First-principles data

r2SCAN meta-GGA gives a Li interstitial in Li4Ge (I4/m, tetragonal) a binding energy of one added Li atom of 0.05 eV, a voltage for one added Li atom of 0.05 V, a volume that one added Li atom takes up of 28.8 Å³ and a change of the cell's net moment with one Li atom added of 0.00 μB.